DFT results

- intermetallic Na4Mg4Pb3 [Pmmm, #47]: r²SCAN E_form -0.16 eV per atom
- lanthanum magnesium gallium oxide (LaMg2GaO5) [P-1, #2]: r²SCAN mean atomic volume 11.3 Å^3/atom
- Cs2AgVSe4 [Fddd]: HSE06 net magnetization 0.00 μB/atom
- MgGaAlSnAs4 [I-4]: r2SCAN+rVV10 density ρ 4.51 g/cc, decomposition energy ΔEd (compound minus competing phases) 20 meV per atom, E_coh per atom 3.48 eV per atom
- cesium magnesium germanide (Cs2MgGe4) [Cmcm, #63], (130) slab: r²SCAN (remark: perhaps lowered by a distortion) specific surface energy 0.24 J/m2
- (10-12)-oriented wurtzite HgSe surface: r²SCAN specific surface energy 0.23 J/m2
- Y9Sb7O24 [R3m, #160]: r2SCANh net magnetization 0.00 μB/atom
- Mo2Te3Se [P3m1]: r2SCAN+rVV10 density ρ 7.44 g/cc, decomposition energy ΔEd (compound minus competing phases) 21 meV per atom, E_coh per atom 4.10 eV per atom
- intermetallic Cs2Au4Sn [F-43m, #216]: r²SCAN E_form -0.40 eV per atom
- lanthanum thorium molybdenum oxide (LaThMo2O7) [Imma, #74]: r2SCAN+U mean atomic volume 13.7 Å^3/atom
- alpha-PbO2-type GeO2 [Pbcn]: r2SCAN+U net magnetization 0.00 μB/atom
- strontium ruthenium hydride (Sr2RuH6) [Fm-3m, #225]: r2SCANh E_form -0.74 eV per atom
- CsRb4GeO3(NH)(NH2) [P-1, #2]: B3LYP E_form -0.95 eV per atom
- hafnium tungsten nitride (Hf3WN6) [Ia-3, #206], spin polarization neglected: r²SCAN calculated direct gap Eg^dir 1.35 eV
- mercury telluride (HgTe) [Pnma, #62]: rev-vdW-DF2 net magnetization 0.00 μB/atom
- lanthanum iron gallium germanide (La2Fe2GaGe3) [P1, #1]: r²SCAN maximum local magnetic moment 2.72 Bohr magnetons, saturation magnetization 0.00 T, modulus of the electron spin polarization P(EF) 0.00 %, energy gain of the FM state over the most stable alternative spin configuration -10 meV per magnetic atom
- Na9Li4Fe3Zr4Ti4O27 [P321]: r²SCAN density ρ 4.05 g/cc, E_coh per atom 5.56 eV per atom
- intermetallic MnGa [P21, #4]: r²SCAN density ρ 6.95 g/cc, E_coh per atom 3.17 eV per atom, Fermi-level density of states 0.545 per eV per atom
- Ti2VCoZnSi [P4/nmm, #129]: r²SCAN (remark: the magnetic order is undecided) maximum local magnetic moment 1.70 Bohr magnetons, saturation magnetization 0.00 T, modulus of the electron spin polarization P(EF) 0.00 %, energy gain of the FM state over the most stable alternative spin configuration -3 meV per magnetic atom
- vanadium manganese carbide (VMn5C3) [P2/m, #10]: r²SCAN bulk modulus B0 161 GPa
- intermetallic Ni2Pt7 [P-31m, #162]: r²SCAN maximum local magnetic moment 1.25 Bohr magnetons, saturation magnetization 0.00 T, modulus of the electron spin polarization P(EF) 0.00 %, energy gain of the FM state over the most stable alternative spin configuration -21 meV per magnetic atom
- Be7B2C3 [R3m, #160]: r2SCANh calculated band gap 1.35 eV
- alpha-P4S5: the RPA on formation and cohesion (on r2SCAN's orbitals) RPA cohesive energy 3.19 eV per atom, formation energy from exact exchange plus RPA correlation (EXX+RPA) -0.19 eV per atom [experiment: formation enthalpy -72.8 kcal/mol, or -0.351 eV/atom (298 K)]
- Hf2TeO6 [P21/c]: r2SCAN+rVV10 E_form -2.90 eV per atom